DFT results

## entrance-channel complex of the protolysis ReCl<sub>5</sub>(g) + CH<sub>3</sub>CH(CH<sub>3</sub>)OH(g) → Re(CH<sub>3</sub>CH(CH<sub>3</sub>)O)Cl<sub>4</sub>(g) + HCl(g), spin multiplicity 3
PBE0-D3(BJ)//ωB97X-D3(BJ) (ωB97X-V for some structures) results
remark: not checked against measurements; strong spin-orbit coupling is left out
enthalpy at 298 K relative to the separated reactants: -74.3 kJ/mol

## reactant complex of the gas-phase reaction Hf(CH3O)3Cp + SiH(OSiH3)3 → Hf(Si(OSiH3)3)(CH3O)3 + CpH, singlet; second reactant: a molecular model of a hydride; surface modeled: silica
r2SCAN-D4//ωB97X-D3(BJ) results
remark: not checked against measurements
enthalpy at 298 K relative to the separated reactants: -48.4 kJ/mol